Simulation summary

## TbMg4O10B3 (Cm, #8)
hybrid DFT (HSE06) results
remark: 4f levels left out
calculated E_gap: 5.89 eV

## CuLaBaS3 (Pnma, #62)
DFT (r2SCAN) results
shear modulus: 35 GPa
E: 89 GPa